amorphous InGaZnO4 (cooled at 270 K/ps), O atom (bonded to 1 In, 1 Ga and 2 Zn; 2.71 Å from the defect) at an O vacancy holding one H (charge +1; as H on metal; the missing O was bonded to 2 In and 2 Zn; nearest metals Zn at 1.7 Å, Zn at 2.0 Å, In at 2.1 Å, In at 3.0 Å and In at 3.5 Å) by HSE06 on r²SCAN geometries (remark: such values missed their lab check; a learned potential made the glass) => quadrupole coupling C_Q of ¹⁷O 2.63 MHz
C5H5 adsorbed on Ru(10-11), supercell area of 1.59 nm² by rev-vdW-DF2 => work function (2.5 per nm²) 3.69 eV, mean Bader charge per adsorbate (2.5 per nm²) -0.62 e, work function (3.2 per nm²) 3.67 eV, mean Bader charge per adsorbate (3.2 per nm²) -0.58 e, work function (3.8 per nm²) 3.57 eV, mean Bader charge per adsorbate (3.8 per nm²) -0.62 e
α-alumina [R-3c, #167], F–F complex (F_O–F_O), energetically preferred configuration in each charge state by HSE06 (remark: the pair may not be bound; not checked against measurements) => change in formation energy at a hydrostatic volume change of -1.5% (charge +2, Fermi level at the valence band top) 103 meV, change in formation energy at a hydrostatic volume change of +1.5% (charge +2, Fermi level at the valence band top) -104 meV, change in formation energy at -2% biaxial strain in the (001) plane (charge +2, Fermi level at the valence band top) 295 meV, change in formation energy at +2% biaxial strain in the (001) plane (charge +2, Fermi level at the valence band top) 109 meV, change in formation energy at -1% strain under uniaxial stress along [100] in the most favourable orientation (charge +2, Fermi level at the valence band top) 31 meV, change in formation energy at +1% strain under uniaxial stress along [100] in the most favourable orientation (charge +2, Fermi level at the valence band top) 8 meV
rutile TiO2 with 2 Al for Ti and 2 Cl for O in 8 formula units, lowest arrangement found, stress-free, space group Cm, the ideal rutile cell's axes a ≤ b by PBEsol on r²SCAN+rVV10 geometries (remark: not checked against measurements) => mean Born effective charge of Ti along a 4.82 e, mean Born effective charge of Ti along b 4.82 e, mean Born effective charge of Ti along c 6.46 e, mean Born effective charge of Al along a 3.72 e, mean Born effective charge of Al along b 3.72 e, mean Born effective charge of Al along c 3.55 e